Simulation summary

Q: What does rVV10 give for C8H7BrS2 (P-1, No. 2)?
A: The lowest zone-centre optic mode frequency (negative when imaginary) is 27.16 1/cm.

Task: estimate the DFT-HSE06 result for Mg4HgS5 (I-4, No. 82) (+4.5% uniaxial strain along [110]).
Answer: calculated minimum vertical band gap 3.317 eV, harmonic average of the effective mass of holes over crystal directions 0.694 m_0, strain energy 6.665 meV per atom and uniaxial stress σ (positive in tension) 2.131 GPa

Task: estimate the DFT-r2SCAN result for IrZrLiSi (F-43m, No. 216).
Answer: cell volume per atom 14.8 Å³ per atom

Q: What does PET-OMat-S (machine-learned potential) give for FeNaCs2I6 (P-3m1, No. 164)?
A: The Voigt–Reuss–Hill shear modulus is 2.45 GPa, the VRH Young's modulus is 6.25 GPa, the elastic stiffness coefficient c11 is 13.96 GPa, the elastic stiffness coefficient c12 is 4.81 GPa, the elastic stiffness coefficient c13 is -0.65 GPa and the elastic stiffness coefficient c33 is 9.68 GPa.

Task: estimate the DFT-r2SCAN result for Y5NiS4 (I4/m).
Answer: elastic stiffness coefficient c33 184.2 GPa, elastic stiffness coefficient c44 40.61 GPa, Poisson's ratio from the Hill-averaged bulk and shear moduli 0.260, speed of sound (longitudinal, polycrystalline) 5.564 km s⁻¹, transverse wave speed c_T in a polycrystalline solid 3.169 km s⁻¹ and elastic Debye temperature θ_D 377.3 K

Task: estimate the DFT-PBEsol result for Ti4O5 (I4/m, No. 87) (+1% biaxial strain in the (100) plane).
Answer: average DOS within approximately ±0.2 eV of the Fermi level 0.440 states/eV per atom, strain energy 2.894 meV per atom and mean in-plane stress σ_∥ (positive = tensile) 4.582 GPa

Task: estimate the PET-MAD-S 1.6 (machine-learned potential) result for CaPt2GaPb (P4/nmm) (-0.8% biaxial strain in the (001) plane).
Answer: strain energy 0.313 meV per atom and mean in-plane stress σ_∥ (positive = tensile) -0.348 GPa

Q: What does DFT-r2SCAN give for Sn4GeSi3 (P3m1)?
A: The average DOS within approximately ±0.2 eV of the Fermi level is 0.221 states/eV per atom.

Task: estimate the DFT (LDA) result for PbAlNb6 (Pm-3, No. 200).
Answer: average DOS within approximately ±0.2 eV of the Fermi level 1.433 states/eV per atom

Q: What does DFT-PBEsol give for UFe4Si4 (I4/m) (+1.2% biaxial strain in the (001) plane) (remark: not the ground state)?
A: The cell volume per atom is 13.3 Å³ per atom.

Q: What does DFT-PBEsol give for FeMo5 (C2/m, No. 12)?
A: The cell volume per atom is 14.7 Å³ per atom.

Q: What does MACE-MPA-0 (machine-learned potential) give for Ag2Co4MoTi (P-4m2, No. 115)?
A: The lowest zone-centre optic mode frequency (negative when imaginary) is 88.58 1/cm.

Task: estimate the DFT-PBEsol result for Ge2Sb2Se5 (Cm).
Answer: cell volume per atom 25.1 Å³ per atom

Task: estimate the CAM-B3LYP result for Sn2MgSe3 (C2/m, No. 12) (C2/m order) (remark: doubtful: it includes the strain energy of another functional's geometry).
Answer: ΔE vs. Immm order -3.888 meV per atom

Task: estimate the DFT (LDA) result for LiSrP (P63/mmc, No. 194).
Answer: formation energy per atom -1.05 eV/atom

Q: What does r²SCANh give for CS14 (R-3m, No. 166) (at 0.5 GPa)?
A: The calculated band-gap energy is 3.36 eV.

Q: What does DFT-PBEsol give for Cu2Ir4TiZr (P4/mmm, No. 123) (+2% biaxial strain in the (100) plane, other dimensions held)?
A: The average DOS within approximately ±0.4 eV of the Fermi level is 0.740 states/eV per atom, the strain energy is 17.34 meV per atom and the mean in-plane stress σ_∥ (positive = tensile) is 10.02 GPa.

Q: What does PET-MAD-S 1.6 (machine-learned potential) give for CuHg2AlSe4 (Cm) (+2% uniaxial strain along [001])?
A: The strain energy is 0.883 meV per atom and the uniaxial stress σ (positive in tension) is -0.090 GPa.

Task: estimate the PBEsol+SOC result for FeMnGe2 (P4/mmm, No. 123).
Answer: net magnetic moment μ 0.17 Bohr magnetons per atom

Q: What does DFT-PBEsol give for ZnGa2SnO6 (R3) (+1% uniaxial strain along [11-20])?
A: The harmonic average of the effective mass of holes over crystal directions is 1.903 m_0, the strain energy is 0.690 meV per atom and the uniaxial stress σ (positive in tension) is 2.255 GPa.

Q: What does DFT-r2SCAN give for Zr2Ti2O (P4/mmm, No. 123)?
A: The cell volume per atom is 16.7 Å³ per atom.

Q: What does DFT-r2SCAN give for Pt3Pd2Cu (P-3m1) (at 3 GPa)?
A: The cell volume per atom is 14.5 Å³ per atom.

Task: estimate the MACE-MPA-0 (machine-learned potential) result for PdCo4Pt2 (R3m, No. 160).
Answer: elastic stiffness coefficient c44 59.52 GPa, Poisson's ratio from the Hill-averaged bulk and shear moduli 0.328, speed of sound (longitudinal, polycrystalline) 4.901 km s⁻¹, transverse wave speed c_T in a polycrystalline solid 2.481 km s⁻¹ and elastic Debye temperature θ_D 349.1 K

Q: What does DFT-r2SCAN give for Cd2Ca6N (Fm-3m, No. 225)?
A: The mass density is 3.091 g/cm3, the average distance from each atom to its closest neighbor is 2.661 Å, the length of lattice vector a is 10.10 Å and the average nearest-neighbor distance at the 12-coordinate Cd site is 3.573 Å.

Task: estimate the SevenNet-0+D3(BJ) (machine-learned potential) result for NbVO5 (P4/nmm, No. 129) (remark: doubtful: it relaxed to a cell whose proportions differ from the given one's by over 8%).
Answer: cell volume per atom 13.2 Å³ per atom

Q: What does DFT-r2SCAN give for W3Ta (Immm, No. 71) (+1.5% biaxial strain in the (100) plane)?
A: The maximum first-shell W–neighbour separation r_max is 2.820 Å and the lattice strain Δd/d_0 of the (100) planes is -1.108 %.

Task: estimate the DFT-HSE06 result for GeZrO3 (R3m, No. 160) (remark: doubtful: two programs disagree under PBEsol).
Answer: formation energy per atom -2.55 eV/atom

Q: What does r²SCAN+D3(BJ) give for MoW2Se6 (P-6m2, No. 187) (+0.75% biaxial strain in the (0001) plane)?
A: The CBM effective mass is 0.73 m_0.

Q: What does DFT-PBEsol give for ZnCo3Ca2 (R-3m, No. 166)?
A: The average DOS within approximately ±0.2 eV of the Fermi level is 0.757 states/eV per atom, the spin polarisation of the electronic states near the Fermi level is -48.54 % and the maximum site-projected spin moment is 1.221 Bohr magnetons.

Q: What does PBEsol+DMFT give for VTiHfTe6 (P3m1, No. 156) (-1.6% biaxial strain in the (0001) plane)?
A: The largest long-lived d-shell local moment in the paramagnetic state is 1.429 Bohr magnetons, the largest equal-time local magnetic moment of any d shell is 2.282 Bohr magnetons and the quasiparticle mass enhancement 1/Z is 2.035.

Task: estimate the DFT-r2SCAN result for V2CaSe4 (C2/m, No. 12).
Answer: cell volume per atom 22.8 Å³ per atom

Q: What does DFT (LDA) give for SnSTe (P3m1, No. 156)?
A: The average DOS within approximately ±0.2 eV of the Fermi level is 0.410 states/eV per atom, the mean Fermi speed is 5.057 10⁵ m/s and the energy difference ΔE with respect to the P2/m phase is 37.20 meV per atom.